Computed values

| Formula | Symmetry | Functional | Remark | Formation energy [eV per atom] |
|---|---|---|---|---|
| Na2LiAs3S6 | P2/m | PET-MAD-S 1.6 (machine-learned potential) | - | -0.48 |
| MgSnO2 | P4/nmm | DFT-LDA | doubtful: it includes the strain energy of another functional's geometry | -2.01 |
| ZrWSe2Te2 | P2/m | PBE+D3(BJ) | - | -0.58 |
| MoReSe$_4$ | P-6m2 | DFT-LDA | doubtful: it includes the strain energy of another functional's geometry | -0.41 |
| MgGePSb | R3m | vdW-DF-cx | doubtful: it includes the strain energy of another functional's geometry | 0.10 |
| Y$_2$Sc$_2$AlN$_5$ | Cm | DFT (PBEsol) | - | -1.69 |
| MnCuF4 | Cmmm | DFT (PBEsol) | - | -1.94 |
| Hg4SSeTe2 | Pm | SevenNet-0 (machine-learned potential) | - | -0.16 |